Simulation summary

[r2SCAN meta-GGA] amorphous InGaZnO4, Zn atom (neighbours O at 1.86, 2.01, 2.03 and 2.12 Å; nearest metal Ga at 2.77 Å), defect-free, quenched sample 1 (remark: not checked against measurements; a learned potential made the glass): Zn 1s binding energy shift without final-state effects, relative to the Zn average in the defect-free film = 0.60 eV